Simulation summary

We ran DFT-PBEsol on In2AlGaTe4 (P1) and found that its elastic Debye temperature is 172.4 K.

When As1 In3 P2 (#44) is calculated with PET-MAD-S 1.6 (machine-learned potential), the elastic Debye temperature is 262.2 K.

We ran HSE12s on Cu1 Mo1 Pt2 (#123) and found that its elastic Debye temperature is 367.6 K.

When Mg1 O8 P2 Sn1 (#12) is calculated with DFT-PBEsol, the elastic Debye temperature is 564.4 K.

When Be1 Br4 Cu2 (#121) is calculated with GFN1-xTB (tight binding), the elastic Debye temperature is 176.1 K.

When Ga1 Ir2 W1 (#123) is calculated with DFT-PBEsol, the elastic Debye temperature is 367.2 K.

When Zn2HgGe3As6 (C2) is calculated with DFT-PBEsol, the elastic Debye temperature is 263.2 K.

When Al1 As4 B3 (#160) is calculated with DFT-PBEsol, the elastic Debye temperature is 508.9 K.